At the r2SCAN+SOC level, substitutional Mg on the vanadium site in A15 V3Ir (1 of 24 replaced) shows a substitution energy of 1.57 eV.